Computed values

[r2SCAN+rVV10] a free-standing (001) film of 6 cation layers cut from antipolar orthorhombic (Pbca) ZrO2, indexed on a 10.1 × 5.3 × 5.1 Å cell, at -1.5% biaxial strain, bare (remark: not checked against measurements): xx component of the bulk stress tensor at equal strain (x along the 5.18 Å in-plane cell vector, positive for tension) = -8.06 GPa, in-plane σ_bulk perpendicular to the 5.18 Å cell edge at the same strain (σ > 0 in tension) = -6.74 GPa, bulk shear stress magnitude τ at the same strain (in-plane, along the 5.18 Å cell edge) = 0.01 GPa, surface stress σs parallel to the 5.18 Å side of the cell (+ tensile, − compressive) = 2.10 N/m, surface stress in the in-plane direction orthogonal to the 5.18 Å edge of the surface cell (positive values tensile) = 2.15 N/m, absolute value of the shear surface stress τxy with x parallel to the 5.18 Å lattice vector = 0.00 N/m